[PBEsol+DMFT] Ti2TaSi6 in C222, Hf substituting for Ta, 1 in 4: maximum dynamically screened moment of a d shell in the paramagnetic state = 0.087 μ_B, maximum equal-time d-shell moment = 1.631 μ_B
[DFT-PBEsol] AlNi2V(110) slab in Fm-3m, 4.1-Å-thick slab: N(E) within ~0.2 eV of E_F = 0.816 states/eV per atom
[r²SCAN+SOC] C5Ti3VW in R3m, P_C (site 4 of 5), substituted fraction x = 1/20 (remark: doubtful: it includes the strain energy of another functional's geometry): substitution energy = 0.89 eV
[mBEEF] AuCrSe4 in P2/m: calculated widest gap in the density of states around E_F = 0.359 eV, calculated HOMO-LUMO gap = 0.359 eV
[DFT-PBEsol] CaCuF5 in C2/c, Sc substituting for Ca, 1 in 4 (remark: not the ground state; doubtful: the moment doesn't fit the electron count, so bands are partly filled on this k-mesh): N(E) within ~0.4 eV of E_F = 0.229 states/eV per atom, spin polarisation near the Fermi level = 11.82 %, total magnetic moment per cell = 6.262 μ_B, largest local spin magnetic moment μ_spin = 1.005 μ_B
[DFT-r2SCAN] RhSiV6 in Pm-3, Sn_Si, substituted fraction x = 1/4: lattice parameter along the a axis = 4.745 Å, ⟨d⟩ from the doped site to its 12 NNs = 2.749 Å, per-atom volume change ΔV/V_0 = 2.049 %
[HSEsol] CaTlSbCl6 in P312, (11-20) surface, 14.0 Å film: calculated E_g^dir = 3.969 eV
[DFT-r2SCAN] Ga2MgSe2Te2 in C2: hole conductivity effective mass (directional harmonic mean) = 0.354 m_0, Hill-averaged shear modulus G_H = 18.49 GPa, VRH-averaged elastic modulus E = 46.95 GPa, isotropic Poisson ratio (VRH) = 0.270, polycrystalline longitudinal sound velocity = 3.530 km/s, transverse elastic wave velocity in the polycrystal = 1.981 km/s
[vdW-DF3-opt1] Hf2Nb2Se3STe4 in P1 (remark: doubtful: it includes the strain energy of another functional's geometry): enthalpy of mixing ΔH_mix from the Cm end members HfNbSe2Te2 and HfNbS2Te2 = 3.993 meV per atom
[r²SCAN+rVV10] RuTi3 in Cmcm, Ni_Ru, substituted fraction x = 1/8: N(E) within ~0.4 eV of E_F = 0.922 states/eV per atom
[DFT-PBEsol] double perovskite GeLa2MgO6: lattice parameter along the a axis = 5.512 Å, c = 13.26 Å
[DFT-PBEsol] Ag2CdGeSe3Te in Cm: K_0 = 51 GPa